First-principles data

monoclinic La2Ir3NiAs2P2 (P2), 2/2 superlattice by PBEsol+DMFT -> max. long-lived d moment (PM state) 0.138 μ_B, largest instantaneous d-shell moment m_inst 1.010 μ_B, effective mass enhancement 1.114
orthorhombic ZrTiTa2Co2 (Cmmm), 1/1 superlattice by PBEsol+DMFT -> max. long-lived d moment (PM state) 0.149 μ_B, largest instantaneous d-shell moment m_inst 1.618 μ_B, effective mass enhancement 1.149
tetragonal Ti4CO2N (P4/mmm), 1/1 superlattice by PBEsol+DMFT -> max. long-lived d moment (PM state) 0.190 μ_B, largest instantaneous d-shell moment m_inst 1.506 μ_B, effective mass enhancement 1.283
tetragonal TaNbZn4Tl2 (P4/mmm), 1/1 superlattice by PBEsol+DMFT -> max. long-lived d moment (PM state) 0.085 μ_B, largest instantaneous d-shell moment m_inst 1.759 μ_B, effective mass enhancement 1.057
orthorhombic HfCoB3 (Cmcm) by PBEsol+DMFT -> max. long-lived d moment (PM state) 0.073 μ_B, largest instantaneous d-shell moment m_inst 1.440 μ_B, effective mass enhancement 1.218
tetragonal Pt4CoNi (P4/nmm), 2/2 superlattice by PBEsol+DMFT -> max. long-lived d moment (PM state) 1.326 μ_B, largest instantaneous d-shell moment m_inst 1.799 μ_B, effective mass enhancement 2.087
orthorhombic MnFe6Pt (Pmm2) by PBEsol+DMFT -> max. long-lived d moment (PM state) 2.868 μ_B, largest instantaneous d-shell moment m_inst 3.220 μ_B
tetragonal Co6NiPt (P4/mmm), 1/1 superlattice by PBEsol+DMFT -> max. long-lived d moment (PM state) 0.980 μ_B, largest instantaneous d-shell moment m_inst 1.676 μ_B, effective mass enhancement 2.431